compound	case	method	remark	shortest edge of the pseudocubic cell [Å]	middle edge of the pseudocubic cell [Å]	longest edge of the pseudocubic cell [Å]
(Sc, Ta)-codoped t-Hf₀.₅Zr₀.₅O₂ (P42/nmc) with dopants on 6.25% and 6.25% of cation sites, respectively	relaxed lattice parameters and positions (zero stress), one Hf₁₄Zr₁₄Sc₂Ta₂O₆₄ SQS, no configurational averaging	PBEsol	not checked against measurements	5.050	5.053	5.173
antipolar o-Hf₀.₅Zr₀.₅O₂ (Pbca) with 6.25% Ga cation substitution compensated by 1.56% vacancies on the O sublattice	+2% biaxial strain relative to the polar phase's (001) plane, lowest-energy orientation for this phase, one Hf₁₅Zr₁₅Ga₂O₆₃ SQS cell	PBEsol	not checked against measurements	4.920	5.123	5.340
antipolar o-HfO₂ (Pbca) with 6.25% Mn cation substitution compensated by 3.12% vacancies on the O sublattice	relaxed lattice parameters and positions (zero stress), one Hf₃₀Mn₂O₆₂ SQS, no configurational averaging	r²SCAN+rVV10	not checked against measurements	4.982	5.071	5.216
tetragonal (P42/nmc) Hf₀.₅Zr₀.₅O₂:Gd with Gd at a cation-site fraction of 6.25% and compensating V_O at an O-site fraction of 1.56%	relaxed lattice parameters and positions (zero stress), one Hf₁₅Zr₁₅Gd₂O₆₃ SQS, no configurational averaging	HSE06	not checked against measurements; the tetragonal cell is distorted, and is tetragonal only on average	5.103	5.109	5.186
tetragonal (P42/nmc) HfO2 with Ba on 3.12% of the cation sites and compensating vacancies on 1.56% of the O sites	clamped to the polar phase's (111) plane at -1% biaxial strain, in its own lowest orientation, one quasi-random Hf31BaO63 cell	r²SCAN	not checked against measurements; the tetragonal cell is distorted, and is tetragonal only on average	5.091	5.099	5.119
monoclinic (P21/c) Hf0.5Zr0.5O2 with Ga on 12.5% of the cation sites and compensating vacancies on 3.12% of the O sites	stress-free, one quasi-random Hf14Zr14Ga4O62 cell	PBEsol	not checked against measurements	5.098	5.148	5.284
monoclinic ZrO₂ (P21/c) alloyed with Ge at 6.25% of the metal sites	-3% biaxial strain relative to the polar phase's (001) plane, lowest-energy orientation for this phase, one Zr₃₀Ge₂O₆₄ SQS cell	PBEsol	not checked against measurements	4.882	5.121	5.417
Al-doped m-ZrO₂ (P21/c), 6.25 cat% Al, with 1.56% compensating O vacancies	relaxed lattice parameters and positions (zero stress), one Zr₃₀Al₂O₆₃ SQS, no configurational averaging	r²SCAN	not checked against measurements	5.152	5.177	5.337
Gd,Ta co-doped antipolar orthorhombic Pbca HfO₂ with 12.5% Gd and 12.5% Ta on the cation sites	relaxed lattice parameters and positions (zero stress), one Hf₂₄Gd₄Ta₄O₆₄ SQS, no configurational averaging	PBEsol	not checked against measurements	5.023	5.079	5.237
Ba-doped polar orthorhombic ZrO₂ (Pca2₁) with Ba on 3.12% of cation sites and charge-compensating vacancies on 1.56% of O sites	+2% biaxial strain relative to the polar phase's (111) plane, lowest-energy orientation for this phase, one Zr₃₁BaO₆₃ SQS cell	PBEsol	not checked against measurements	5.094	5.127	5.321
tetragonal (P42/nmc) ZrO2 with Si on 12.5% of the cation sites, with the dopants filling adjacent cation planes in turn, normal to the polar phase's b axis	stress-free, Zr28Si4O64 cell	PBEsol	not checked against measurements	4.985	5.086	5.098
silicon-doped tetragonal HfO₂ (P42/nmc) at 6.25% cation substitution, dopants stacked in consecutive adjacent cation planes normal to the polar structure's b axis	σ = 0, Hf₃₀Si₂O₆₄ supercell	PBEsol	not checked against measurements	5.030	5.033	5.134